formula; symmetry; case; theory; remark; result
(100) cubic F6 Ga1 Y1 surface; Fm-3m; terminated by F over YGaF4; DFT-r2SCAN; -; "occupied surface-state level above the bulk VBM 1.46 eV; empty surface state depth below E_C 0.28 eV; isotropic surface stress f (tensile positive) 0.5 N/m"
trigonal ordered Mg0.5Zn0.5O; P3m1; Li atom occupying a Mg lattice site (Li_{Mg}); r2SCAN with HSE06 band edges; further charges may be stable; luminescence band width at 300 K for capture of an electron by the defect with charge 0 0.54 eV
triclinic C12H12CdCl2N2O2; P-1; Cd-site vacancy (V_{Cd}); r2SCAN+rVV10 with HSE06 band edges; further charges may be stable; "unpaired electron count at charge +2 0.00; unpaired electron count at charge +1 1; unpaired electron count at charge 0 0.00; unpaired electron count at charge -2 0.00"
stannous oxide (SnO); -; H diffusing interstitially, tetragonal, 1+ charge state; RPA+ on HSE06's orbitals; this method missed its lab check; ΔE_m for migration in the (0 0 1) plane 0.50 eV
(100) tetragonal Cr1 F4 Sr1 surface; I4/mcm; terminated by 2 F over SrCr; r2SCAN+U; -; isotropic surface stress f (tensile positive) 0.2 N/m
beta-gallium(III) oxide; C2/m; H interstitial next to a Si atom occupying a Ga lattice site (H_{i}–Si_{Ga}); DFT-HSE06; -; "complex binding energy (Si_{Ga} (q = +1) + H_{i} (q = +1) ⇌ (Si_{Ga}–H_{i}) (q = +2), energy released on pairing) -0.30 eV; complex binding energy (Si_{Ga} (q = +1) + H_{i} (q = +1) + 2 e⁻ ⇌ (Si_{Ga}–H_{i}) (q = 0), energy released on pairing) 0.08 eV"
zinc-blende GaP; F-43m; O on P's site next to a vacancy of P; DFT-HSE06; "O_P–v_P(-2) can rearrange into a lower defect; O_P–v_P can rearrange into a lower defect; v_P(-3) can rearrange into a lower defect; v_P can rearrange into a lower defect; a lower state of v_P(-3) may be missing"; complex binding energy (n-type limit, E_F = E_c, energy released on pairing) 0.34 eV
(110) monoclinic Cu1 F1 Na1 O4 S1 surface; C2/c; terminated by O over Na, from the bulk band edges; DFT-r2SCAN; -; conduction band minimum below the vacuum level 5.47 eV
rhombohedral LAO (LaAlO3); R-3c; W diffusing interstitially, rhombohedral, 2+ charge state, unpaired electrons: 2; DFT-HSE06; "If the spin changes on the way, to 0 unpaired electrons, the barrier in r2SCAN could be as low as 1.05 eV, or lower if opposite spins part; If the spin changes on the way, to 0 unpaired electrons, the barrier in HSE06 could be as low as 1.02 eV, or lower if opposite spins part"; migration energy barrier along the [1 2 -1] direction 1.48 eV
TiVP; Pnma; (001) surface, ending in Ti over P; DFT-r2SCAN; -; isotropic surface stress f (tensile positive) 1.4 N/m
orthorhombic barium orthosilicate; -; Si-site vacancy (V_{Si}); r2SCAN with HSE06 band edges; further charges may be stable; luminescence band width at 300 K for capture of an electron by the defect with charge -3 0.60 eV
tetragonal Cs1 Na1 Te1; P4/nmm; Cs on the Na site (Cs_{Na}), in the growth that favours it most; r2SCAN+rVV10 with HSE06 band edges; -; formation energy ΔE_f with the Fermi level at the center of the bandgap 0.84 eV
(010) monoclinic C3 S6 Ta6 Y1 surface; C2/m; terminated by Ta2CS2 over YTa2CS2; DFT-r2SCAN; -; work function Φ 4.26 eV
SrCaAuBi; F-43m; (331) surface, ending in half a plane of Au over Sr, from the bulk band edges; DFT-HSE06; -; conduction band minimum below the vacuum level 2.58 eV
rhombohedral Cd1 Ga1 Sb1 Se1; R3m; F atom occupying a Se lattice site (F_{Se}), in the growth that favours it most; r2SCAN+rVV10 with HSE06 band edges; -; "defect formation energy ΔH_D,q (q = +1, E_F = E_V) 0.80 eV; defect formation energy ΔH_D,q (q = 0, E_F = E_V) 1.65 eV; defect formation energy ΔH_D,q (q = -1, E_F = E_V) 2.11 eV; defect formation energy ΔH_D,q (q = -2, E_F = E_V) 3.81 eV"
monoclinic ordered CdSnSb0.5P1.5; C2; Ni atom occupying a Sn lattice site (Ni_{Sn}); DFT-HSE06; -; "double acceptor level (−/2−) above E_v 0.53 eV; double acceptor level (−/2−) below E_c 0.27 eV"
(110) monoclinic ordered AgGaSe1.5S0.5 surface; C2; terminated by S over Ga, from the bulk band edges; DFT-r2SCAN; -; conduction band minimum below the vacuum level 4.83 eV
(20-1) monoclinic ordered CuAlSe0.5S1.5 surface; C2; terminated by Cu over S, from the bulk band edges; DFT-r2SCAN; -; VBM depth below vacuum 5.36 eV
tetragonal ordered ZnSe0.5S0.5; P-4m2; F atom occupying a Se lattice site (F_{Se}); DFT-HSE06; -; "transition level (+/−) above E_v 2.13 eV; transition level (+/−) below E_c 0.63 eV"
(110) tetragonal Ga2 Mg1 N4 Si1 surface; I-42m; terminated by N over 2 Ga, from the bulk band edges; DFT-r2SCAN; -; VBM depth below vacuum 6.54 eV
monoclinic Al2 As3 Ga1; Cc; Ga-site vacancy (V_{Ga}); r2SCAN with HSE06 band edges; -; "unpaired electron count at charge +1 0.00; unpaired electron count at charge -1 2; unpaired electron count at charge -2 1; unpaired electron count at charge -3 0.00"
monoclinic B1 Na1 O8 S2; P2/c; Be atom occupying a B lattice site (Be_{B}); r2SCAN with HSE06 band edges; further charges may be stable; "ZPL energy for electron capture by the 0 charge state 5.79 eV; reorganization energy for electron capture by the q = 0 defect 1.50 eV; average vibrational quantum for electron capture by a centre of charge 0 92 meV; lower bound to the Huang-Rhys S factor for electron capture at a centre in charge state 0 16.3; classical energy barrier to non-radiative electron capture by the defect in charge state 0 3.05 eV; emission peak energy for radiative electron capture in charge state 0 4.28 eV"
(210) cubic rubidium nickel fluoride surface; Pm-3m; terminated by 0.5 F (out of RbF) over NiF1.5 (out of NiF2) and RbF, from the bulk band edges; DFT-HSE06; -; conduction band minimum below the vacuum level 2.27 eV
MnFeGe; P-3m1; (0001) surface, ending in half a plane of Mn over Ge; DFT-r2SCAN; -; perpendicular relaxation of the outermost manganese atoms away from the slab's central plane -0.20 Å